cubic RaTe in Fm-3m | HSEsol+SOC | shear modulus (Hill average): 16.68 GPa | Young's modulus (Hill average): 42.43 GPa | elastic constant C11: 74.25 GPa | elastic constant C12: 9.40 GPa | elastic constant C44: 10.32 GPa | Poisson's ratio (Hill average): 0.272
monoclinic Ca2V2O7 in C2/m | PBEsol | shear modulus (Hill average): 30.39 GPa | Young's modulus (Hill average): 80.60 GPa | Poisson's ratio (Hill average): 0.326 | longitudinal speed of sound in a polycrystal: 6.214 km/s | transverse speed of sound in a polycrystal: 3.156 km/s | elastic Debye temperature: 431.4 K